* CrFePt14 in P4/mmm: r2SCAN mean Bader basin volume V_Bader of Cr 9.2 Å^3, mean Bader basin volume V_Bader of Fe 9.4 Å^3, mean Bader basin volume V_Bader of Pt 15.8 Å^3
* Ti4AlC3 in P63/mmc: r2SCAN mean Bader basin volume V_Bader of Ti 8.9 Å^3, mean Bader basin volume V_Bader of Al 22.6 Å^3, mean Bader basin volume V_Bader of C 12.7 Å^3
* Ce6OsBr10 in P-1: r²SCAN+U mean Bader basin volume V_Bader of Ce 23.2 Å^3, mean Bader basin volume V_Bader of Os 36.6 Å^3, mean Bader basin volume V_Bader of Br 41.9 Å^3
* ZrCo2SiC in Cmcm: r2SCAN mean Bader basin volume V_Bader of Zr 12.6 Å^3, mean Bader basin volume V_Bader of Co 11.7 Å^3, mean Bader basin volume V_Bader of Si 12.6 Å^3, mean Bader basin volume V_Bader of C 11.5 Å^3
* Ca2Pd4P3 in I-4m2: r2SCAN mean Bader basin volume V_Bader of Ca 13.1 Å^3, mean Bader basin volume V_Bader of Pd 20.1 Å^3, mean Bader basin volume V_Bader of P 18.2 Å^3
* K3NpO4(OH)2 in Pccn: r2SCAN mean Bader basin volume V_Bader of K 19.3 Å^3, mean Bader basin volume V_Bader of Np 13.7 Å^3, mean Bader basin volume V_Bader of O 17.1 Å^3, mean Bader basin volume V_Bader of H 2.4 Å^3
* MgTi4O8 in P1: r²SCAN+U mean Bader basin volume V_Bader of Mg 4.9 Å^3, mean Bader basin volume V_Bader of Ti 7.7 Å^3, mean Bader basin volume V_Bader of O 14.8 Å^3
* Hf2Co3Al in P63/mmc: r2SCAN mean Bader basin volume V_Bader of Hf 13.7 Å^3, mean Bader basin volume V_Bader of Co 16.2 Å^3, mean Bader basin volume V_Bader of Al 7.2 Å^3
* MgPtCuAl in F-43m: r2SCAN mean Bader basin volume V_Bader of Mg 5.0 Å^3, mean Bader basin volume V_Bader of Pt 29.1 Å^3, mean Bader basin volume V_Bader of Cu 16.0 Å^3, mean Bader basin volume V_Bader of Al 7.3 Å^3
* La4GaPS2 in P2/m: r²SCAN+rVV10 mean Bader basin volume V_Bader of La 23.4 Å^3, mean Bader basin volume V_Bader of Ga 34.1 Å^3, mean Bader basin volume V_Bader of P 32.3 Å^3, mean Bader basin volume V_Bader of S 29.5 Å^3
* In2SbAs in P-4m2: r²SCAN+rVV10 mean Bader basin volume V_Bader of In 25.5 Å^3, mean Bader basin volume V_Bader of Sb 40.3 Å^3, mean Bader basin volume V_Bader of As 34.0 Å^3
* Y2MnSe4 in Fd-3m: r²SCAN+rVV10 mean Bader basin volume V_Bader of Y 15.0 Å^3, mean Bader basin volume V_Bader of Mn 16.1 Å^3, mean Bader basin volume V_Bader of Se 36.4 Å^3
* NbNi4Cu in F-43m: r2SCAN mean Bader basin volume V_Bader of Nb 13.2 Å^3, mean Bader basin volume V_Bader of Ni 11.4 Å^3, mean Bader basin volume V_Bader of Cu 12.2 Å^3
* RaCuAmS3 in Cmcm: r2SCAN mean Bader basin volume V_Bader of Ra 30.1 Å^3, mean Bader basin volume V_Bader of Cu 13.5 Å^3, mean Bader basin volume V_Bader of Am 19.8 Å^3, mean Bader basin volume V_Bader of S 28.5 Å^3
* BaLaCl5 in C2/c: r²SCAN+rVV10 mean Bader basin volume V_Bader of Ba 26.4 Å^3, mean Bader basin volume V_Bader of La 19.7 Å^3, mean Bader basin volume V_Bader of Cl 28.7 Å^3
* MoFe4Pt in F-43m: r2SCAN mean Bader basin volume V_Bader of Mo 14.6 Å^3, mean Bader basin volume V_Bader of Fe 10.8 Å^3, mean Bader basin volume V_Bader of Pt 19.0 Å^3
* K3SbSe4 in R3c: r²SCAN+rVV10 mean Bader basin volume V_Bader of K 22.0 Å^3, mean Bader basin volume V_Bader of Sb 21.9 Å^3, mean Bader basin volume V_Bader of Se 40.8 Å^3
* CaIn12Sn6 in R-3: r2SCAN mean Bader basin volume V_Bader of Ca 14.5 Å^3, mean Bader basin volume V_Bader of In 27.7 Å^3, mean Bader basin volume V_Bader of Sn 31.3 Å^3
* La3Co2Sn4 in C2/m: r2SCAN mean Bader basin volume V_Bader of La 24.4 Å^3, mean Bader basin volume V_Bader of Co 17.5 Å^3, mean Bader basin volume V_Bader of Sn 31.1 Å^3
* Cr3C2 in Pnma: r2SCAN mean Bader basin volume V_Bader of Cr 8.5 Å^3, mean Bader basin volume V_Bader of C 9.5 Å^3
* HfTe2S6 in C2/m: r²SCAN+rVV10 mean Bader basin volume V_Bader of Hf 12.4 Å^3, mean Bader basin volume V_Bader of Te 19.1 Å^3, mean Bader basin volume V_Bader of S 28.1 Å^3
* TiPtCu in Cmcm: r2SCAN mean Bader basin volume V_Bader of Ti 9.3 Å^3, mean Bader basin volume V_Bader of Pt 20.5 Å^3, mean Bader basin volume V_Bader of Cu 12.7 Å^3
* Rb2Se3 in Cmc21: r²SCAN+rVV10 mean Bader basin volume V_Bader of Rb 28.6 Å^3, mean Bader basin volume V_Bader of Se 36.0 Å^3
* Sr2Pd4Ge3Si in P-4m2: r2SCAN mean Bader basin volume V_Bader of Sr 17.9 Å^3, mean Bader basin volume V_Bader of Pd 21.3 Å^3, mean Bader basin volume V_Bader of Ge 18.8 Å^3, mean Bader basin volume V_Bader of Si 17.1 Å^3